compound, symmetry, functional, density of states within about 0.2 eV of the Fermi level [states/eV per atom]
tetragonal Ba2MoO4, I4/mmm, HSE06, 0.278